Compound	System	Theory	Remark	⁷¹Ga quadrupole coupling C_Q (eQV_zz/h) [MHz]
amorphous InGaZnO4	Ga atom (bonded to 4 O at 1.85 to 1.86 Å), defect-free, quenched sample 2	HSE06 on r²SCAN geometries	such values missed their lab check; a learned potential made the glass	21.3